Computed values

1. La2Ni4AgP3 (P-4m2): DFT-r2SCAN average La Bader charge 1.56 e, average Ni Bader charge -0.08 e, average Ag Bader charge -0.21 e, average P Bader charge -0.87 e
2. Hf6Zr2N (Fm-3m, No. 225): DFT-r2SCAN (remark: metallic, and in good metals electrons carry most of the heat) Pugh's ductility index (B/G) 2.14, longitudinal wave speed cL 4.04 km/s, vt 2.17 km/s, average speed of sound 2.42 km/s, ΘD 264 K, minimum lattice contribution to the thermal conductivity 0.63 W/(m·K)